Computed values

| crystal | symmetry | case | method | energy relative to the unstrained cell [meV/atom] | mean in-plane stress, positive in tension [GPa] |
|---|---|---|---|---|---|
| In6PAs5 | No. 8 | -3% biaxial strain in the (100) plane | MACE-MPA-0 (machine-learned potential) | 9.878 | -1.847 |